Simulation summary

La3ZrO in Pm-3m / r2SCAN+rVV10 / compression modulus: 66 GPa
BiCoO(AsO4) in P-1, No. 2 / r2SCAN+rVV10 / compression modulus: 78 GPa
SrAlSi5O2N7 in P1, No. 1 / DFT (r2SCAN) / compression modulus: 152 GPa
Pt2Si in I4/mmm / DFT-PBEsol / compression modulus: 231 GPa
Hg3Cd8WSe12 in P1, No. 1 / r2SCAN+rVV10 / compression modulus: 44 GPa
MoAl3 in Immm, No. 71 / DFT (r2SCAN) / compression modulus: 148 GPa
Sr2PdZn in Amm2, No. 38 / r2SCAN+rVV10 / compression modulus: 34 GPa
In5P3S3 in Pmm2, No. 25 / r2SCAN+rVV10 / compression modulus: 43 GPa
Li2ScIn2 in I4/mmm, No. 139 / DFT (r2SCAN) / compression modulus: 41 GPa
pre-perovskite PbTiO3 in I4/m, No. 87 / r2SCAN+U / compression modulus: 67 GPa; vs measured: PbTiO3 (tetragonal perovskite, P4mm): bulk modulus = 82.4 GPa (298 K, Birch-Murnaghan fit with K0' fixed at 4, high-pressure X-ray diffraction)
Sc2Ti2O7 in C2/m, No. 12 / r2SCAN+rVV10 / compression modulus: 147 GPa
Pd5Au7 in C2/m, No. 12 / DFT (r2SCAN) / compression modulus: 166 GPa
W15IrC16 in Fmm2 / DFT (r2SCAN) / compression modulus: 402 GPa
Sr4HfO6 in R-3c, No. 167 / DFT (r2SCAN) / compression modulus: 97 GPa
GeVO4 in Cmmm, No. 65 / r2SCAN+U / compression modulus: 262 GPa
Co8RuGe8Te7 in P1, No. 1 / DFT (r2SCAN) / compression modulus: 114 GPa
BaTeF6 in Fdd2 / r2SCAN+rVV10 / compression modulus: 38 GPa
Y7GaCr8Te8O48 in P-1 / r2SCAN+U / compression modulus: 163 GPa
AgCu2AsTe4 in I-4 / r2SCAN+rVV10 / compression modulus: 56 GPa
LaRhGe3 in I4mm / DFT (r2SCAN) / compression modulus: 105 GPa
Rb2Pb2Te3 in Pnma / r2SCAN+rVV10 / compression modulus: 19 GPa
Zr8C3N4 in I4/mmm / DFT (r2SCAN) / compression modulus: 225 GPa
Fe4CoSi in P4/mmm / DFT (r2SCAN) / compression modulus: 198 GPa
CrSb3C8N8H20F24 in P1, No. 1 / r2SCAN+rVV10 / compression modulus: 19 GPa